Simulation summary

scalar-relativistic r2SCAN gives an isolated neutral Na–La atom pair (lowest electronic state found, the interaction energy over the bare nuclei's repulsion) (remark: not checked against measurements) a φ(r = 0.2 Å) of 0.239, a φ(r = 0.25 Å) of 0.184, a φ(r = 0.3 Å) of 0.146, a φ(r = 0.35 Å) of 0.118, a φ(r = 0.4 Å) of 0.0947 and a φ(r = 0.45 Å) of 0.0768.
scalar-relativistic r2SCAN predicts that an isolated neutral Se–Rh atom pair (lowest electronic state found, the interaction energy over the bare nuclei's repulsion) (remark: not checked against measurements) has a φ(r = 0.3 Å) of 0.129, a φ(r = 0.35 Å) of 0.100, a φ(r = 0.4 Å) of 0.0805, a φ(r = 0.45 Å) of 0.0652, a φ(r = 0.5 Å) of 0.0515 and a φ(r = 0.6 Å) of 0.0332.
scalar-relativistic r2SCAN predicts that an isolated neutral Li–Mo atom pair (lowest electronic state found, the interaction energy over the bare nuclei's repulsion) (remark: not checked against measurements) has a φ(r = 2.4 Å) of -0.000699.
scalar-relativistic r2SCAN gives an isolated neutral P–Kr atom pair (lowest electronic state found, the interaction energy over the bare nuclei's repulsion) (remark: not checked against measurements) a φ(r = 1.8 Å) of 0.00122, a φ(r = 2 Å) of 0.000765, a φ(r = 2.2 Å) of 0.000581, a φ(r = 2.4 Å) of 0.000466, a φ(r = 2.6 Å) of 0.000282 and a φ(r = 2.8 Å) of 0.000165.
scalar-relativistic r2SCAN predicts that an isolated neutral C–Au atom pair (lowest electronic state found, the interaction energy over the bare nuclei's repulsion) (remark: not checked against measurements) has a φ(r = 0.5 Å) of 0.0547, a φ(r = 0.6 Å) of 0.0368, a φ(r = 0.7 Å) of 0.0243, a φ(r = 0.8 Å) of 0.0159, a φ(r = 0.9 Å) of 0.0103 and a φ(r = 1 Å) of 0.00664.
scalar-relativistic r2SCAN gives an isolated neutral C–Ba atom pair (lowest electronic state found, the interaction energy over the bare nuclei's repulsion) (remark: not checked against measurements) a φ(r = 1 Å) of 0.0128, a φ(r = 1.1 Å) of 0.00860, a φ(r = 1.2 Å) of 0.00556, a φ(r = 1.3 Å) of 0.00343, a φ(r = 1.4 Å) of 0.00195 and a φ(r = 1.5 Å) of 0.000911.
scalar-relativistic r2SCAN predicts that an isolated neutral H–N atom pair (lowest electronic state found, the interaction energy over the bare nuclei's repulsion) (remark: not checked against measurements) has a φ(r = 0.6 Å) of 0.0444, a φ(r = 0.7 Å) of 0.00882, a φ(r = 0.8 Å) of -0.0142 and a φ(r = 0.9 Å) of -0.0282.
scalar-relativistic r2SCAN gives an isolated neutral Si–Ni atom pair (lowest electronic state found, the interaction energy over the bare nuclei's repulsion) (remark: not checked against measurements) a φ(r = 0.5 Å) of 0.0680, a φ(r = 0.6 Å) of 0.0470, a φ(r = 0.7 Å) of 0.0324, a φ(r = 0.8 Å) of 0.0213, a φ(r = 0.9 Å) of 0.0138 and a φ(r = 1 Å) of 0.00901.
scalar-relativistic r2SCAN gives an isolated neutral K–Zn atom pair (lowest electronic state found, the interaction energy over the bare nuclei's repulsion) (remark: not checked against measurements) a φ(r = 0.5 Å) of 0.0663, a φ(r = 0.6 Å) of 0.0423, a φ(r = 0.7 Å) of 0.0279, a φ(r = 0.8 Å) of 0.0194, a φ(r = 0.9 Å) of 0.0141 and a φ(r = 1 Å) of 0.0104.
scalar-relativistic r2SCAN predicts that an isolated pair of neutral O and As atoms (lowest electronic state found, the interaction energy over the bare nuclei's repulsion) (remark: not checked against measurements) has a φ(r = 0.45 Å) of 0.0867, a φ(r = 0.5 Å) of 0.0704, a φ(r = 0.6 Å) of 0.0480, a φ(r = 0.7 Å) of 0.0336, a φ(r = 0.8 Å) of 0.0231 and a φ(r = 0.9 Å) of 0.0148.
scalar-relativistic r2SCAN predicts that an isolated neutral Si–Tl atom pair (lowest electronic state found, the interaction energy over the bare nuclei's repulsion) (remark: not checked against measurements) has a φ(r = 0.25 Å) of 0.162, a φ(r = 0.3 Å) of 0.124, a φ(r = 0.35 Å) of 0.0980, a φ(r = 0.4 Å) of 0.0782, a φ(r = 0.45 Å) of 0.0627 and a φ(r = 0.5 Å) of 0.0507.
scalar-relativistic r2SCAN predicts that an isolated pair of neutral O and Cl atoms (lowest electronic state found, the interaction energy over the bare nuclei's repulsion) (remark: not checked against measurements) has a φ(r = 0.1 Å) of 0.518, a φ(r = 0.125 Å) of 0.455, a φ(r = 0.15 Å) of 0.403, a φ(r = 0.2 Å) of 0.321, a φ(r = 0.25 Å) of 0.254 and a φ(r = 0.3 Å) of 0.202.
scalar-relativistic r2SCAN gives an isolated neutral Pb–Bi atom pair (lowest electronic state found, the interaction energy over the bare nuclei's repulsion) (remark: not checked against measurements) a φ(r = 0.45 Å) of 0.0399, a φ(r = 0.5 Å) of 0.0312, a φ(r = 0.6 Å) of 0.0202, a φ(r = 0.7 Å) of 0.0137, a φ(r = 0.8 Å) of 0.00943 and a φ(r = 0.9 Å) of 0.00661.
scalar-relativistic r2SCAN gives an isolated neutral Ca–Ga atom pair (lowest electronic state found, the interaction energy over the bare nuclei's repulsion) (remark: not checked against measurements) a φ(r = 1.8 Å) of 0.000925, a φ(r = 2 Å) of 0.000405, a φ(r = 2.2 Å) of 7.74e-05, a φ(r = 2.4 Å) of -0.000111 and a φ(r = 2.6 Å) of -0.000197.
scalar-relativistic r2SCAN gives an isolated neutral H–Lu atom pair (lowest electronic state found, the interaction energy over the bare nuclei's repulsion) (remark: not checked against measurements) a φ(r = 0.3 Å) of 0.142, a φ(r = 0.35 Å) of 0.113, a φ(r = 0.4 Å) of 0.0913, a φ(r = 0.45 Å) of 0.0744, a φ(r = 0.5 Å) of 0.0609 and a φ(r = 0.6 Å) of 0.0410.
scalar-relativistic r2SCAN gives an isolated neutral In–Pb atom pair (lowest electronic state found, the interaction energy over the bare nuclei's repulsion) (remark: not checked against measurements; lacks spin-orbit coupling, which matters here) a φ(r = 1.2 Å) of 0.00302, a φ(r = 1.3 Å) of 0.00212, a φ(r = 1.4 Å) of 0.00148, a φ(r = 1.5 Å) of 0.00103, a φ(r = 1.6 Å) of 0.000712 and a φ(r = 1.8 Å) of 0.000326.